Calculated properties

r²SCAN predicts that O at a vacancy trap site in osmium [P6_3/mmc, hexagonal] (O at a site neighboring 3 Os) has a shortest O-Os interatomic distance of 2.00 angstrom and a d(O–V_Os) with the vacancy at the nearest ideal Os site of 1.01 angstrom.